Crystal  Space group  Case  Theory  Remark  Formation energy [eV atom⁻¹]
Ba2ScTaO6  P4/mmm, tetragonal  -  PBE  -  -3.16
Cu2Tl2SSe3  C2, monoclinic  -  PBE+D3(BJ)  doubtful: it includes the strain energy of another functional's geometry  -0.18
In2SiGeO7  Cm, monoclinic  -  PBEsol  -  -2.03
KSr2AsBr2  P-6m2, hexagonal  -  PBE+D3(BJ)  -  -1.84
NbW3S8  Pm, monoclinic  -  rev-vdW-DF2  -  -0.86
ZrSnS4  -  two-dimensional crystal  LDA  -  -0.99
HfZrVN3  P3m1  -  PET-OMat-S (machine-learned potential)  -  -1.52
SnReS3Te  P3m1, trigonal  -  PBE+D3(BJ)  -  -0.20
Ba2GaPO6  Pmm2, orthorhombic  -  PBE  -  -2.27
YScInN3  Cm  -  PET-OMat-S (machine-learned potential)  -  -1.13
HfTaSi  Ima2, orthorhombic  -  MACE-MPA-0 (machine-learned potential)  -  -0.64
Co2CrCGe  Cmcm, orthorhombic  -  PBE  -  0.01
Cd8S7Se  P3m1  -  PBEsol  -  -0.63
SnGeSi2O8  Cmm2, orthorhombic  -  revTPSS  doubtful: it includes the strain energy of another functional's geometry  -2.14
Te8S  C2, monoclinic  -  LDA  -  -0.01
PbSiCSn  P3m1, trigonal  -  LDA  doubtful: it includes the strain energy of another functional's geometry  0.38
CdHgSSe  R3m, rhombohedral  -  PBEsol  -  -0.37
BiNbC2  P6_3mc, hexagonal  -  r2SCAN+D3(BJ)  -  0.68
Zr3TaC4  Pm-3m, cubic  -  AM05  -  -0.85
Fe2PtNi  Pmmm  -  LDA  -  -0.10
GaInO3  C2/m, monoclinic  -  optB88-vdW  doubtful: it includes the strain energy of another functional's geometry  -1.84
Al6Se5S  Cm, monoclinic  -  PBE+D3(BJ)  -  -0.69
SnGe2O6  C2, monoclinic  -  PBE  doubtful: it includes the strain energy of another functional's geometry  -1.48
La2RuAlO6  I4/m, tetragonal  -  r²SCAN  doubtful: it includes the strain energy of another functional's geometry  -2.96